compound	symmetry	system	functional	remark	result
TaC	Fm-3m	Si migration by the vacancy mechanism, on C's site, paired with a vacancy of C	PBEsol on r2SCAN geometries	the same calculation in r2SCAN missed its lab check	activation energy of diffusion at a fixed vacancy concentration 3.07 eV
beta-Ga2O3	C2/m, monoclinic	vacancy on the gallium sublattice (V_Ga), 4-fold O-coordinated Ga site, mean distance 1.84 Å, total magnetic moment 1 μB for q = -2 and 0 μB for q = -3, metastable configuration for q = -2	HSE06	one charge is never the lowest (negative U); the carrier changes its orbital on the way; the host also self-traps holes; such barriers missed their lab check, and real ones can be far lower	Marcus capture barrier (hole capture at charge -3) 0.09 eV
WOCl4 on Ir(111) precovered with 0.25 ML O in fcc sites, (2×2) cell	-	coverage 0.98 per nm², reacted: split into WOCl3 (on Ir and O) and Cl (on Ir), 1 W-Cl bond opened	rev-vdW-DF2	not checked against measurements; other products may be lower	reactive adsorption energy from the gas (negative if exothermic) -2.62 eV
an adatom of Ti on free-standing monolayer arsenene (buckled honeycomb)	-	-	HSE06	-	most stable charge with Fermi level in mid gap 0.00 e; highest stable charge 1 e; lowest stable charge -1 e